First-principles data

Q: What does HSE06, as a correction to r2SCAN+rVV10 give for Ge3As2Te6(0001) surface (#166)?
A: The ionization energy (HSE06) is 4.43 eV and the E_vac − EC (HSE06) is 4.10 eV.

Q: What does HSE06, as a correction to r2SCAN+rVV10 give for Cd2SnGeP4(110) surface (#82)?
A: The ionization energy (HSE06) is 5.58 eV and the electron affinity χ of the lowest-energy surface calculated with HSE06 is 4.11 eV.

Task: estimate the HSE06, as a correction to r2SCAN+rVV10 result for Ga4SnSb2Te(102) surface (#82).
Answer: ionization energy (HSE06) 4.67 eV and electron affinity χ of the lowest-energy surface calculated with HSE06 3.94 eV

Task: estimate the HSE06, as a correction to r2SCAN+rVV10 result for the (2-1-12) surface of SrSiTeO6 (P312).
Answer: ionization energy (HSE06) 8.13 eV and electron affinity χ of the lowest-energy surface calculated with HSE06 2.40 eV

Q: What does HSE06, as a correction to r2SCAN+rVV10 give for wurtzite-stannite Cu2CdSiSe4(010) surface?
A: The ionization energy (HSE06) is 5.55 eV and the electron affinity χ of the lowest-energy surface calculated with HSE06 is 3.94 eV.

Task: estimate the HSE06, as a correction to r2SCAN+rVV10 result for the (100) surface of La4O4Se3 (Amm2) (remark: a learned potential puts a cut that couldn't be used 0.14 J/m² lower).
Answer: ionization energy (HSE06) 4.80 eV and E_vac − EC (HSE06) 2.82 eV

Q: What does HSE06, as a correction to r2SCAN+rVV10 give for γ-Li3PS4(010) surface?
A: The ionization energy (HSE06) is 6.73 eV and the E_vac − EC (HSE06) is 2.82 eV.

Q: What does HSE06, as a correction to r2SCAN+rVV10 give for Pb4(CO3)Cl6·H2O(012) surface (#11)?
A: The ionization energy (HSE06) is 6.93 eV and the E_vac − EC (HSE06) is 2.39 eV.